| formula | symmetry | system | method | remark | result | expt. |
|---|---|---|---|---|---|---|
| InN8Sc4Y3 | P-4m2 | neutral Sc vacancy (site 1 of 3), 32-atom cell | DD-RSH-CAM | - | calculated maximum gap around the Fermi energy 0.823 eV; calculated E_LUMO − E_HOMO 0.000 eV; net spin magnetic moment per cell 3 Bohr magnetons; largest atomic spin magnetic moment 0.322 Bohr magnetons | - |
| magnesium monosulfide | Cmc2_1 | - | PBEsol | - | conduction-band effective mass 0.25 m₀ | - |
| GaMg4Zn | - | (110) slab, about 12 Å thick, with Al for the outermost Ga | r2SCAN-L | - | workfunction 3.83 eV | - |
| B2Cu2SSe3 | C2 | As dopant on a S site, 1 in 4 | PET-OMat-S (machine-learned potential) | - | substitution energy E_sub 1.11 eV | - |
| BaBr4Cd4Sb4Sr3 | Pm | - | PBEsol | - | mixing energy relative to SrCdSbBr and BaCdSbBr in the R-3m structure -0.671 meV per atom | - |
| Y2SbTe | P4/mmm | (110) surface, 9.2 Å film | r2SCAN | doubtful | workfunction 3.15 eV | - |
| BaPtGe3 | I4mm | Bi substituting for Ge (5-fold site), 1 in 15 | PET-OMat-S (machine-learned potential) | - | substitution energy E_sub 0.44 eV | - |
| Heusler AlCu2Sc | - | Ta dopant on a Sc site, 1 in 8 | r2SCAN | - | substitution energy E_sub 1.10 eV | - |
| As3Ga2In2P | Pm | - | TASK | - | calculated maximum gap around the Fermi energy 1.094 eV; calculated E_LUMO − E_HOMO 1.094 eV | - |
| (110)-oriented Ag2Ba3Zn4 surface | C2/m | 8.6 Å film | r2SCAN | - | nearest-neighbor distance averaged over all atoms 2.836 Å; slab thickness between the outermost nuclei 7.255 Å; minimum nearest-neighbour distance 2.543 Å | - |
| MnAl2 | Cmcm | Zn substituting for Al (next to 6 Al and 6 Mn), 1 in 24 | HSE06 | not the ground state | DOS within ~0.4 eV of EF 0.378 states/eV per atom; degree of spin polarisation around EF -16.63 %; net spin magnetic moment per cell 43.26 Bohr magnetons; largest atomic spin magnetic moment 4.012 Bohr magnetons | - |
| CoNiCuAl3 | P4mm | - | LDA | doubtful: it includes the strain energy of another functional's geometry | ΔEf -0.55 eV atom⁻¹ | - |
| CoIr2Sc3 | Cmmm | - | HSE06 | doubtful: it includes the strain energy of another functional's geometry | ΔEf -1.01 eV atom⁻¹ | - |
| AgPd2Sc2 | P4/mbm | Fe dopant on a Pd site, 1 in 12 | r2SCAN | - | DOS within ~0.4 eV of EF 0.634 states/eV per atom | - |
| (11-20)-oriented CaGeZn surface | P-6m2 | 6.3 Å film | PBEsol | - | DOS within ~0.2 eV of EF 0.570 states/eV per atom | - |
| Ag6As5Ba2 | I4/mmm | neutral As vacancy (site 1 of 3), 26-atom cell, from the pure elements | HSE06 | doubtful: it includes the strain energy of another functional's geometry | formation enthalpy 1.25 eV | - |
| ScPt2Si | Cmcm | - | HSE06 | - | DOS within ~0.4 eV of EF 0.199 states/eV per atom; Hill shear modulus 84.30 GPa; E_VRH 220.4 GPa; isotropic Poisson ratio (VRH) 0.307; longitudinal sound velocity vl (polycrystalline) 4.987 km/s; polycrystalline transverse sound velocity 2.631 km/s | - |
| Ba3Fe2O9Ti | P-3m1 | - | PBE0 | doubtful | calculated maximum gap around the Fermi energy 0.753 eV; calculated E_LUMO − E_HOMO 0.753 eV | - |
| S4SnZr | Pmn2_1 | - | HSE12s | - | calculated direct gap Eg,dir 1.463 eV | - |
| Li4Ca3Si2N6 | C2/m | - | HSE06 | - | calculated maximum gap around the Fermi energy 3.521 eV; calculated E_LUMO − E_HOMO 3.521 eV | - |
| AuBi2Cd7Pd8 | C2 | - | MACE-MPA-0 (machine-learned potential) | - | highest Gamma-point phonon wavenumber of the calculated cell 146.9 1/cm; mixing energy relative to Pd4Au4Bi and Pd4Cd4Bi in the I4/mmm structure -15.34 meV per atom | - |
| cubic rhenium(VI) oxide | - | H dopant on an O site, 1 in 24 | r2SCAN | doubtful | substitution energy E_sub 3.14 eV | - |
| (100)-oriented BiHfMg surface | P4/nmm | 10.8 Å film | r2SCAN+SOC | - | surface formation energy 1.10 J/m² | - |
| Au5Pd4 | - | (001) slab, about 12 Å thick ({100} on the underlying cubic axes), with Ag for the outermost Au | PBEsol | - | DOS within ~0.2 eV of EF 0.701 states/eV per atom | - |
| Cs2Cu2SSe | Amm2 | - | r2SCAN | - | volume per atom 35.3 Å^3/atom | - |
| nickel(II) aluminate | I4_1/amd | Fe dopant on an Al site, 1 in 8 | PBEsol | - | unit-cell edge length a 5.699 Å; unit cell dimension c 8.061 Å; mean distance between the dopant and its 6 nearest neighbours 1.907 Å; change in cell volume per atom -0.328 % | - |
| (001)-oriented In2Mg5Sn2 surface | C2/m | 18.5 Å film | HSE06 | - | DOS within ~0.2 eV of EF 0.317 states/eV per atom | - |
| Al5As6In | P1 | neutral Al on the As site (site 3 of 3), 36-atom cell | HSE06 | - | calculated maximum gap around the Fermi energy 0.568 eV; calculated E_LUMO − E_HOMO 0.397 eV; net spin magnetic moment per cell 2 Bohr magnetons; largest atomic spin magnetic moment 0.163 Bohr magnetons | - |
| NbS5Ta | C2 | - | PET-OMAD-S (machine-learned potential) | - | polycrystalline transverse sound velocity 2.407 km/s; Debye temperature from elastic constants 290.2 K | - |
| (100)-oriented barium aluminum sulfide surface | P4/nbm | 15.3 Å film | HSE06 | - | calculated direct gap Eg,dir 4.562 eV | bulk BaAl2S4 (cubic, Pa-3): band gap 4.1 eV |
| Nb2S5SeW | Cm | - | r2SCAN+D3(BJ) | doubtful: the cell and its end members may not have kept one structure | mixing energy relative to Nb2WSe6 and Nb2WS6 in the C2/m structure 2.980 meV per atom | - |
| cobaltous sulfate | Pnma | neutral O vacancy (1-fold site), 48-atom cell, from the pure elements | r2SCAN+rVV10 | not the ground state; doubtful: it includes the strain energy of another functional's geometry | formation enthalpy 3.19 eV | - |